Computed values

At the PW91 level, the (110) surface of L10-ordered MnGa (5.6 Å film) shows a density of states within about 0.2 eV of the Fermi energy of 0.805 states/eV per atom, a spin polarization around the Fermi energy of 0.17 % and a maximum spin magnetic moment on a single atom of 2.647 μ_B.
At the DFT-PBEsol level, a (110)-oriented slab of WMo2 (about 9 Å thick, with Re for the outermost Mo) shows a density of states within about 0.2 eV of the Fermi energy of 0.946 states/eV per atom.